Computed values

Within r2SCAN+rVV10, MgS (100) on top of InF3 (10-14) is found to have a work per unit area to separate the interface into two free surfaces of 1.13 J m-2, a shortest interatomic distance across the interface of 1.88 Å and an interface dipole Δ of -1.62 eV.

Al (110) on top of BiS2 (110) was studied in r2SCAN+rVV10 (remark: this method failed a lab check: work of separation), where its work per unit area to separate the interface into two free surfaces equals 1.20 J m-2.

Within r2SCAN+rVV10, Ru (0001) on top of MgSb2O6 (101) is found to have a shortest interatomic distance across the interface of 2.06 Å and an interface dipole Δ of -0.175 eV.

Within r2SCAN+rVV10, Mo(110) on N-ended TaN(11−21) (ε-TaN structure) is found to have a reversible work per unit area to separate the interface into two free surfaces of 3.82 J m-2, a W_adh (upper limit 2 × metal surface energy) of 3.82 J m-2, a contact angle of 82.3 deg and an interface distance d_int of 1.07 Å.

Ta3O (space group C2/m) was studied in r²SCAN, where its E_f equals -0.97 eV per atom.

Within r2SCAN+rVV10, Mo (110) on N-terminated Ta2N (0001) is found to have a reversible work per unit area to separate the interface into two free surfaces of 4.08 J m-2, a W_adh (upper limit 2 × metal surface energy) of 4.08 J m-2, a contact angle of 77.8 deg and an interface distance d_int of 1.31 Å.

SrSe (100) on top of Sr3SiO5 (101) was studied in r2SCAN+rVV10, where its work per unit area to separate the interface into two free surfaces equals 0.796 J m-2, its shortest interatomic distance across the interface equals 2.35 Å and its interface dipole Δ equals 0.318 eV.

Within r2SCAN+rVV10 with HSE06 band edges, Ag (110)/IrAs3 (110), lattice match 3 (remark: this method failed a lab check: a barrier's change between two metals on one substrate) is found to have a Schottky barrier height for electrons of 1.07 eV and a Schottky barrier height for holes of -0.343 eV.

Within r2SCAN+rVV10 with HSE06 band edges, a KBr (100)/MnF2 (100) heterostructure, lattice match 2 is found to have a VBO (KBr relative to MnF2) of -0.121 eV and a CBO (KBr relative to MnF2) of 0.578 eV.

Within r2SCAN+rVV10 with HSE06 band edges, TiN (100)/Sr2Nb2O7 (010) (remark: this method failed a lab check: a barrier's change between two metals on one substrate) is found to have a Schottky barrier height for electrons of -0.0563 eV and a Schottky barrier height for holes of 4.11 eV.

Within r2SCAN+rVV10, Fe (100) on top of Sr3P4 (110) (remark: this method failed a lab check: work of separation) is found to have a work per unit area to separate the interface into two free surfaces of 2.19 J m-2.

Within r2SCAN+rVV10, YB6 (110) on top of NaCl (100) is found to have a shortest interatomic distance across the interface of 2.73 Å and an interface dipole Δ of 0.488 eV.

R-3m SrSn2As2(0001) on Pm-3m ScF3(110) was studied in r2SCAN+rVV10 (remark: this method failed a lab check: work of separation), where its work per unit area to separate the interface into two free surfaces equals 0.238 J m-2.

Al (111) on top of MgTi2O5 (001) was studied in r2SCAN+rVV10 (remark: this method failed a lab check: work of separation), where its work per unit area to separate the interface into two free surfaces equals 1.03 J m-2.

Within r2SCAN+rVV10 with HSE06 band edges, P-3m1 Ge2Sb2Te5(0001) on F-43m AlSb(111)B is found to have a VBO (Ge2Sb2Te5 relative to AlSb) of -0.250 eV and a CBO (Ge2Sb2Te5 relative to AlSb) of -1.47 eV.

Within r2SCAN+rVV10, Al (111) on top of K2SnCl6 (110), lattice match 3 is found to have a shortest interatomic distance across the interface of 2.25 Å and an interface dipole Δ of -0.526 eV.

Within r²SCAN, monoclinic InVO4 (space group No. 12) is found to have a r2SCAN work of adhesion to Au(111) of 0.31 J m-2, a γ_int with Au(111) (r2SCAN) of 1.01 J m-2 and a wetting ratio Wad/2γ with Au(111) (r²SCAN) of 0.18.

Within r²SCAN, Na3CuTa4O12 (space group No. 137) is found to have a modulus of elasticity in shear of 105 GPa and a Young's modulus E of 261 GPa.

an Ir/CdSe (0001) Schottky junction was studied in r2SCAN with HSE06 band edges (remark: this method failed a lab check: a barrier's change between two contacts on one III–V crystal; this method failed a lab check: a barrier's change between two nitrides or other such compounds on Si or Ge), where its Schottky barrier height for electrons equals 0.111 eV and its Schottky barrier height for holes equals 1.30 eV.

Tl2Ge2O7 (space group No. 14) was studied in r2SCAN, without spin-orbit coupling, over all directions, where its electron effective mass m* equals 0.21 m₀.

Within r2SCAN+rVV10 with HSE06 band edges, Cmce Ga(111) on F-43m InAs(110) (remark: this method failed a lab check: a barrier's change between two metals on one substrate) is found to have a Schottky barrier height for electrons of -0.185 eV and a Schottky barrier height for holes of 0.476 eV.

Pm-3m PrCd(100) on Fm-3m NaCl(100), fit 2 was studied in r2SCAN+rVV10 (remark: this method failed a lab check: work of separation), where its work per unit area to separate the interface into two free surfaces equals 0.341 J m-2.

Within r2SCAN+rVV10 with HSE06 band edges, a cubic ZnS (100)/CaGeN2 (001) heterostructure is found to have a VBO (ZnS relative to CaGeN2) of 0.290 eV and a CBO (ZnS relative to CaGeN2) of -0.315 eV.

the ZnxCd1−xSe (x = 0.3125)/Zn0.5Mg0.5Se0.9375Te0.0625 heterojunction, (001) orientation, at the in-plane lattice constant of InP was studied in HSE06 + spin-orbit coupling, where its CBO (Zn0.5Mg0.5Se0.9375Te0.0625 relative to Zn0.3125Cd0.6875Se) equals 0.782 eV, its VBO (Zn0.3125Cd0.6875Se relative to Zn0.5Mg0.5Se0.9375Te0.0625) equals 0.277 eV, its calculated energy gap of Zn0.3125Cd0.6875Se equals 1.56 eV and its calculated energy gap of Zn0.5Mg0.5Se0.9375Te0.0625 equals 2.62 eV.

Within r²SCAN, ZnMnO2 (space group No. 33) is found to have an E_f of -1.76 eV per atom.

Within r2SCAN+rVV10, cubic CdSe (110) on top of As2Se3 (010) is found to have a work per unit area to separate the interface into two free surfaces of 0.330 J m-2, a shortest interatomic distance across the interface of 3.16 Å and an interface dipole Δ of 0.412 eV.

the CsMgNbO4(311) surface (space group No. 216) was studied in r²SCAN, where its surface energy equals 0.67 J m-2.

Within r2SCAN+rVV10 with HSE06 band edges, a RbTmO2 (10-14)/Dy2O3 (110) heterostructure (remark: 4f levels left out) is found to have a VBO (RbTmO2 relative to Dy2O3) of 0.391 eV and a CBO (RbTmO2 relative to Dy2O3) of 0.0152 eV.

a TiSe2 contact to monolayer PdSe2 was studied in r2SCAN+rVV10, where its work of adhesion W_adh for rigid separation equals 0.271 J m-2, its vertical distance between the monolayer and the surface equals 3.17 Å, its contact work function equals 5.53 eV and its vacuum level change (sheet-covered minus bare surface) equals -0.186 eV.

Within r2SCAN+rVV10, In(101) on V-ended V2AlC(0001) (211 MAX structure) is found to have a reversible work per unit area to separate the interface into two free surfaces of 3.14 J m-2, a W_adh (upper limit 2 × metal surface energy) of 1.03 J m-2, a contact angle of 0 deg and an interface distance d_int of 2.33 Å.

Within r2SCAN+rVV10, Cs2P3 (001) on top of hexagonal MoTe2 (0001) is found to have a work per unit area to separate the interface into two free surfaces of 0.254 J m-2, a shortest interatomic distance across the interface of 3.73 Å and an interface dipole Δ of -2.83 eV.

Within r2SCAN+rVV10 with HSE06 band edges, P63/mmc MoSe2(0001) on P63/mmc GaSe(0001) is found to have a VBO (MoSe2 relative to GaSe) of 0.158 eV and a CBO (MoSe2 relative to GaSe) of -0.234 eV.